With r2SCAN+rVV10, we obtain for a random alloy of CdSn0.9Ge0.1As2 [I-42d] a heat of formation of -0.17 eV atom⁻¹.
With CCSD(T) embedded in RPA+, we obtain for migration of the chlorine interstitial in bixbyite yttrium sesquioxide (singly positive) (remark: this method missed its lab check) a migration energy barrier for 3D percolation of 1.70 eV.
Calculations on V_Cd in ordered Cd0.875Zn0.125Te [F-43m] (lattice site 4a (0 0 0), growth environment most favourable for its incorporation) with r2SCAN+rVV10 with HSE06 band edges (remark: further charges may be stable) yield a formation energy in the +2 charge state with the Fermi level at the valence band maximum of 1.69 eV, a formation energy in the 0 charge state with the Fermi level at the valence band maximum of 1.85 eV and a formation energy in the -2 charge state with the Fermi level at the valence band maximum of 2.62 eV.
With r2SCAN+rVV10 with HSE06 band edges, we obtain for Ga_Sn in stannic sulfide [R-3m] (Wyckoff position 6c at (0, 0, 0.44), growth conditions giving the defect its lowest formation energy) a defect formation energy E^f for a mid-gap Fermi level of 1.10 eV.
Calculations on an olivine-type Ca2Se4Si(1 0 0) slab (Ca-terminated, with 2 Se beneath, from the bulk band edges) with HSE06 hybrid DFT yield a conduction band minimum below the vacuum level of 3.45 eV.
With r2SCAN+rVV10, we obtain for an ordered GaSb0.75As0.25(1 0 1) slab [I-42m] (terminated by a half-occupied layer of Sb, with Ga beneath) a γ_surf of 0.84 J/m2.
Calculations on Ca_Ti in calcium titanium oxide CaTi2O5 [Pbam] (4h site at (0.12, 0.64, 0.5)) with r2SCAN with HSE06 band edges yield a no-phonon line energy for electron trapping by the defect in charge state -1 of 2.88 eV, a Franck–Condon relaxation energy on electron trapping by the -1 charge state of 1.32 eV, an avg. phonon energy (e⁻ capture at q = -1) of 63 meV, a lower limit on the Huang–Rhys factor for electron capture by a center of charge -1 of 21.1, a classical energy barrier to non-radiative electron capture by the defect in charge state -1 of 0.46 eV and a peak emission energy Eem for electron capture at charge -1 (if radiative) of 1.56 eV.
With r2SCAN meta-GGA, we obtain for the (0 0 1) facet of strontium scandium sulfide SrSc2S4 [Pnma] (S-terminated, with Sr beneath, from the bulk band edges) an ionization energy of 5.77 eV.
With r2SCAN meta-GGA, we obtain for the (1 0 0) facet of indium gallium aluminum oxide InGa2AlO6 [C2/c] (Ga-terminated, with O beneath, from the bulk band edges) a conduction band minimum below the vacuum level of 5.03 eV.
With r2SCAN meta-GGA, we obtain for the (1 0 0) facet of scandium platinum phosphide ScPtP [Pnma] (Sc-terminated, with Pt beneath) a γ_surf of 1.60 J/m2.
Calculations on an Al4CO3Ti8(10-10) slab [P-3m1] (terminated by 2 Al (out of Ti4Al2), with 4 Ti (out of Ti4Al2) and CO3 beneath) with r2SCAN meta-GGA yield a vacuum work function of 3.73 eV.
Calculations on the (0 0 1) facet of GdGa intermetallic [Cmcm] (GdGa-terminated, with GdGa beneath) with r2SCAN meta-GGA yield an outward relaxation of surface Gd atoms relative to the slab center of -0.09 angstrom and an outward relaxation of surface Ga atoms relative to the slab center of -0.03 angstrom.
Calculations on the (0 1 0) facet of Y3Ga5 intermetallic [Pnma] (YGa3-terminated, with Ga beneath) with r2SCAN meta-GGA yield a vacuum work function of 4.00 eV.
With r2SCAN meta-GGA, we obtain for AlTi2O5 [Cmcm] a computed band gap of 0.00 eV.
Calculations on V_N in luzonite-type In0.25Ga0.75N (host decomposition products as atomic reservoirs) with r2SCAN with HSE06 band edges yield a formation energy in the +3 charge state with the Fermi level at the valence band maximum of -0.15 eV, a formation energy in the +2 charge state with the Fermi level at the valence band maximum of 0.00 eV, a formation energy in the +1 charge state with the Fermi level at the valence band maximum of 0.29 eV and a formation energy in the 0 charge state with the Fermi level at the valence band maximum of 2.42 eV.
With r2SCAN with HSE06 band edges, we obtain for In on the Pr site in PrInO<sub>3</sub> perovskite (remark: further charges may be stable) a luminescence band width at 300 K for capture of a hole by the defect with charge -2 of 0.59 eV.
With r2SCAN+U, we obtain for a terbium orthoferrite(1 0 0) slab [Pnma] (terminated by 2 O, with Tb beneath) (remark: 4f moments left out) a local moment on the iron atoms nearest the surface of 3.77 Bohr magnetons.
Calculations on the (0 1 0) facet of barium strontium zirconium oxide BaSr3Zr4O12 [Pm] (Sr2O2-terminated, with 2 O beneath, from the bulk band edges) with r2SCAN meta-GGA yield an ionization energy of 4.37 eV.
With r2SCAN+rVV10, we obtain for an AsLa4Se3(1 0 0) slab [I4/mmm] (AsLa4Se3-terminated, with AsLa4Se3 beneath) a vacuum work function of 2.40 eV.
Calculations on the (100) surface of SnGe3 [P-4m2] (ending in half a plane of Ge over SnGe) with r2SCAN meta-GGA yield a vacuum work function of 4.81 eV.
Calculations on a nearest-neighbor F_O–Ca_Zr pair in monoclinic zirconium(IV) oxide with HSE06 hybrid DFT yield a binding energy Eb for EF at midgap (isolated defects minus complex) of 0.87 eV and a binding energy Eb for EF at the CBM (isolated defects minus complex) of 0.74 eV.
Calculations on Sb on Se's site in GaSe2 [P1] (site 1a at 0.4 0.49 0.43) with HSE06 hybrid DFT yield a (+/0) thermodynamic transition level above the valence band edge of 0.87 eV, a (+/0) thermodynamic transition level below the conduction band edge of 0.73 eV, a (0/−) thermodynamic transition level above the valence band edge of 1.03 eV and a (0/−) thermodynamic transition level below the conduction band edge of 0.57 eV.
With r2SCAN meta-GGA, we obtain for the (0 0 1) facet of Er5Au2Bi intermetallic [I4/mcm] (terminated by a half-occupied layer of Bi, with 2 Er beneath) a vacuum work function of 3.69 eV.
Calculations on the (010) surface of Y2Ge3 [Immm] (ending in Ge over Y2Ge) with r2SCAN meta-GGA yield a vacuum work function of 4.18 eV.
With r2SCAN+U, we obtain for a neutral Ca vacancy in CaMn7O12 [Im-3] (Ca-rich) a formation energy of the unrelaxed defect of 7.96 eV and a net moment change of -2 Bohr magnetons.
Calculations on the (100) surface of cubic RbCdF3 [Pm-3m] (ending in half a plane of RbF over CdF2, from the bulk band edges) with HSE06 hybrid DFT yield an ionization energy of 7.25 eV.
With r2SCAN meta-GGA, we obtain for a CsCl-type HgLi(1 0 0) slab [Pm-3m] (terminated by a half-occupied layer of Li, with Hg beneath) a vacuum work function of 2.85 eV.
With r2SCAN+rVV10, we obtain for the (311) surface of cubic GeTe [Fm-3m] (ending in half a plane of Ge over Te, from the bulk band edges) a conduction band minimum below the vacuum level of 4.34 eV. When GeTe (R3m) is measured, the electron affinity is 4.2 eV (2e+20 carriers per cm³, from Al-Al2O3-GeTe junction, tunnelling).
With r2SCAN with HSE06 band edges, we obtain for Mn_Be in Be2N3P [Cmc2_1] a (2−/3−) thermodynamic transition level above the valence band edge of 6.14 eV and a (2−/3−) thermodynamic transition level below the conduction band edge of 0.19 eV.
Calculations on Ti_i in monoclinic BIT with HSE06 hybrid DFT yield a (4+/2+) thermodynamic transition level above the valence band edge of 2.86 eV and a (4+/2+) thermodynamic transition level below the conduction band edge of 0.97 eV.
Calculations on the (0001) facet of lanthanum magnesium ruthenium oxide La2MgRuO6 [R-3] (terminated by a half-occupied layer of Mg, with LaO3 beneath) with r2SCAN meta-GGA yield a local moment on the ruthenium atoms nearest the surface of 1.03 Bohr magnetons.
Calculations on the (0 0 1) facet of iron tin ruthenium oxide FeSnRuO6 [P4_2nm] (FeO2-terminated, with RuO2 beneath) with r2SCAN meta-GGA yield a vacuum work function of 5.49 eV.